Simulation summary

NiP2SnSe6 (C2), 2D form, 2L | HSE03 | maximum local spin moment: 1.455 μ_B
MnZnOTe (P3m1), (11-20) surface, 3.9 Å film | PBE | maximum local spin moment: 4.343 μ_B
cobalt blue (CoAl2O4) | mBJ | maximum local spin moment: 2.764 μ_B [expt.: ordered moment = 1.9 μB (spinel, for Co, collinear, along [001])]
hafnium iron lead germanide (Hf3Fe3Pb2Ge) (P-6) | PBEsol | maximum local spin moment: 1.732 μ_B
cerium lanthanum telluride (CeLaTe6) (Amm2), 2D form, layer number N = 1 | r2SCAN | maximum local spin moment: 0.850 μ_B
La5Pb3Cl (P63/mcm), neutral Cl vacancy, 36-atom cell | PBEsol | maximum local spin moment: 0.057 μ_B
Mg3NH3 (Pm-3m), neutral vacancy on the Mg sublattice, 56-atom supercell | r²SCAN+D3(BJ) | maximum local spin moment: 0.393 μ_B
ilmenite TiFeO3 | HSE06 | maximum local spin moment: 3.439 μ_B [expt.: ordered moment = 4 μB (ilmenite, for Fe)]
Mg2VBr6 (P-31m) | r2SCAN | maximum local spin moment: 2.647 μ_B
Tl2VCS (P-6m2) | HSEsol | maximum local spin moment: 1.163 μ_B
hübnerite (MnWO4), (001) slab, 5.0 Å thick film | PBE | maximum local spin moment: 4.799 μ_B
LiSr2CoN2 (P42/mnm) | AM05+U | maximum local spin moment: 1.812 μ_B